K_ads on free-standing monolayer penta-PdSe2 by HSE (remark: such sites, shapes and spins missed their lab check) → perpendicular height of the K atom above the sheet's outermost atomic plane for q = 0 1.88 angstrom, Bader charge on K (q = 0) 0.87 e, net spin polarization N_↑ − N_↓ in the -1 charge state 0.0 μ_B, nearest-neighbour K–Se distance in charge state -1 3.09 angstrom, perpendicular height of the K atom above the sheet's outermost atomic plane for q = -1 1.63 angstrom, Bader charge on K (q = -1) 0.84 e